{"formula": "Re_2 cluster on the clean GaAs(110) surface", "xc": "r²SCAN+rVV10", "remark": "this method missed its lab check; reactions weren't searched for, so a lower one may exist", "energy of the configuration with broken surface bonds relative to the lowest-energy intact one [eV]": -1.05}